With PBEsol, we obtain for Sc4AlGaN6 (C2/m) a volume of 10 Å³/atom.

With GW (G0W0 from PBEsol), we obtain for BaTiO3 (Amm2) a computed band gap of 3.8 eV. In the lab, BaTiO3 (P4mm) shows a band gap of 3.3 eV (n-type).

Calculations on MgHg₂N₂ (I4/mcm) with PBE yield a lowest optical phonon at the zone centre (negative if imaginary) of -159.6 cm⁻¹.

With PBEsol, we obtain for MnFeGe (P6₃/mmc) (applied [11̄00]–[0001] shear of +4.5%) a density of states within about 0.2 eV of the Fermi level of 0.768 states/eV per atom, a spin polarisation near the Fermi level of 1.30 %, a largest spin moment on one atom of 2.199 μB, an energy relative to the unstrained cell of 2.884 meV/atom and a shear stress of 1.707 GPa.